Computed values

Formula & Space group & System & Theory & Remark & Result \\
\hline
hexagonal lanthanum(III) oxide & P$\bar{3}$m1, #164 & (H$_{\mathrm{i}}$ + H$_{\mathrm{i}}$) complex, charge 0, atom: O with 4 La at 2.33 to 2.46 Å, 2.4 Å from the defect & DFT-r2SCAN & - & net Bader charge on O in the ground state -1.36 e; change in O Bader charge relative to the perfect crystal 0.00 e \\
hydroxylated α-Al$_{2}$O$_{3}$(0001) slab carrying 15.3 bridging OH groups per square nanometer of surface & - & O atom (in CH3AlClO3; bonded to 2 O; accepting an H bond from O) of the adsorbed product of the step O-AlMeCl* + O3 → O-AlCl(OOOMe)* (earlier: AlMe2Cl monomer binds at O-H and loses Me as CH4), adsorption density 0.73 nm⁻² & r2SCAN on r2SCAN+rVV10 geometries & the product may have lower forms & O Bader charge (ground state) -0.12 e \\